Computed values

MS2 gives the (010) surface of InGaAlP3 (space group Cm) (8.0 Å film) (remark: doubtful: it includes the strain energy of another functional's geometry) a surface energy of 0.84 J/m2.

PBE+D3(BJ) gives GaAl4Sb5(11-20) surface (space group R3m) (t_film = 8.7 Å) (remark: doubtful: it includes the strain energy of another functional's geometry) a surface energy of 0.73 J/m2.

r²SCAN gives NiAs-type chromium antimonide(10-10) surface (t_film = 13.9 Å) (remark: doubtful: it includes the strain energy of another functional's geometry) a surface energy of 0.95 J/m2.

LDA predicts that Al2PAs(100) surface (space group Pmn21) (t_film = 3.9 Å) (remark: doubtful: it includes the strain energy of another functional's geometry) has a surface energy of 0.81 J/m2.

GGA-PBE predicts that the (11-20) surface of Sn2CGe (space group R3m) (6.0 Å film) has a surface energy of 0.29 J/m2.

PET-OMat-S (machine-learned potential) gives GaAl3As3Bi(11-20) surface (space group R3m) (t_film = 10.3 Å) a surface energy of 0.47 J/m2.

r²SCAN gives BiSi2NbO8(100) surface (space group I-4m2) (t_film = 6.8 Å) a surface energy of 0.57 J/m2.

r²SCAN predicts that MnCo(110) surface (space group Pm-3m) (t_film = 9.9 Å) (remark: doubtful: it includes the strain energy of another functional's geometry) has a surface energy of 2.70 J/m2.